Calculated properties

When one CO molecule on free-standing monolayer H-phase MoS2 with a seven-atom vacancy of one Mo and its six S neighbours is calculated with HSE06-D3(BJ) on r2SCAN+rVV10 geometries (remark: r2SCAN+rVV10 missed its lab check on the few such cases measured; the empty opening is metastable; one such state, which may not be the lowest), the energy of the chemisorbed state relative to the free gas molecule is -2.46 eV.